Lu3ScHfN4 (No. 8); DFT (r2SCAN); shortest distance from Sc to its first shell of neighbours 2.181 Å; longest distance from Sc to its first shell of neighbours 2.430 Å